Calculated properties

Sc<sub>2</sub>S<sub>3</sub>, Bi replacing S (Bi<sub>S</sub>) (3-fold site) in a sheet, 1 in every 21 substituted by TPSS => total spin moment m<sub>s</sub> of the cell 1 μ_B, maximum spin magnetic moment on a single atom 0.460 μ_B
Sr<sub>3</sub>IrO<sub>6</sub> (space group P2<sub>1</sub>/c, #14), Y replacing Sr (Y<sub>Sr</sub>) (8-fold site), 1 in every 12 substituted by PBEsol (remark: not the ground state; doubtful: the cell isn't fully relaxed) => total spin moment m<sub>s</sub> of the cell 5.035 μ_B, maximum spin magnetic moment on a single atom 1.193 μ_B
K3NaS2O8 (space group P-3m1), neutral H interstitial, 28-atom cell by PBEsol => total spin moment m<sub>s</sub> of the cell 1 μ_B, maximum spin magnetic moment on a single atom 0.296 μ_B
Mg<sub>2</sub>NiBr<sub>6</sub> (space group C2/m, #12), S replacing Br (S<sub>Br</sub>) (next to 2 Mg and 1 Ni), 1 in every 18 substituted by r2SCAN+rVV10 => total spin moment m<sub>s</sub> of the cell 5 μ_B, maximum spin magnetic moment on a single atom 1.548 μ_B
AgInGeO<sub>4</sub> (space group I-4, #82), neutral Ge monovacancy (V<sub>Ge</sub>), 28-atom host supercell by r2SCAN => total spin moment m<sub>s</sub> of the cell 2 μ_B, maximum spin magnetic moment on a single atom 0.212 μ_B
Al<sub>2</sub>CO (space group I-42d, #122), neutral H at an interstitial site (H<sub>i</sub>), 32-atom host supercell by N12-SX (remark: doubtful) => total spin moment m<sub>s</sub> of the cell 0.250 μ_B, maximum spin magnetic moment on a single atom 0.009 μ_B
Mg2CdZnS4 (space group I-42m), Sb substituting for Cd, 1 in 5 by r2SCAN+D3(BJ)-ATM => total spin moment m<sub>s</sub> of the cell 1 μ_B, maximum spin magnetic moment on a single atom 0.314 μ_B
CdNiC<sub>2</sub>O<sub>6</sub> (space group R-3, #148), Pt replacing Ni (Pt<sub>Ni</sub>), 1 in every 7 substituted by GAM => total spin moment m<sub>s</sub> of the cell 12 μ_B, maximum spin magnetic moment on a single atom 1.576 μ_B
thortveitite-type Sc<sub>2</sub>Ge<sub>2</sub>O<sub>7</sub>, Mn replacing Ge (Mn<sub>Ge</sub>), 1 in every 6 substituted by r2SCAN => total spin moment m<sub>s</sub> of the cell 3 μ_B, maximum spin magnetic moment on a single atom 2.411 μ_B
CaHfO3 (space group Imma), neutral Ca vacancy, 30-atom cell by PBEsol => total spin moment m<sub>s</sub> of the cell 2 μ_B, maximum spin magnetic moment on a single atom 0.372 μ_B
ScAu3O6 (space group P-1), P substituting for O (site 2 of 3), 8.33% P by r2SCAN+rVV10 => total spin moment m<sub>s</sub> of the cell 1 μ_B, maximum spin magnetic moment on a single atom 0.426 μ_B
ordered Sn<sub>0.25</sub>Ge<sub>0.5</sub>Si<sub>0.25</sub>Se<sub>2</sub> (space group P2, #3), Sb replacing Se (Sb<sub>Se</sub>) (next to 1 Si and 1 Sn), 1 in every 16 substituted by r2SCAN+D3(BJ)-ATM => total spin moment m<sub>s</sub> of the cell 1 μ_B, maximum spin magnetic moment on a single atom 0.335 μ_B
MgFe<sub>2</sub>O<sub>4</sub> (space group P2/m, #10), Sn replacing Fe (Sn<sub>Fe</sub>), 1 in every 8 substituted by PBEsol (remark: doubtful: the moment doesn't fit the electron count, so bands are partly filled on this k-mesh) => total spin moment m<sub>s</sub> of the cell 4.202 μ_B, maximum spin magnetic moment on a single atom 3.315 μ_B
Co<sub>3</sub>Se<sub>4</sub>O<sub>10</sub>Cl<sub>2</sub> (space group C2/m, #12), In replacing Co (In<sub>Co</sub>) (site 1 of 2), 1 in every 6 substituted by PBEsol => total spin moment m<sub>s</sub> of the cell 14 μ_B, maximum spin magnetic moment on a single atom 2.451 μ_B
GeSi10C (space group P3m1), Ga substituting for Si (site 2 of 10), 1 in 40 by PBEsol (remark: doubtful: the moment doesn't fit the electron count, so bands are partly filled on this k-mesh) => total spin moment m<sub>s</sub> of the cell 0.728 μ_B, maximum spin magnetic moment on a single atom 0.045 μ_B
Cu2ZnSnS4 (space group I-42m), Co substituting for Cu, 1 in 8 by PBEsol => total spin moment m<sub>s</sub> of the cell 2.073 μ_B, maximum spin magnetic moment on a single atom 1.689 μ_B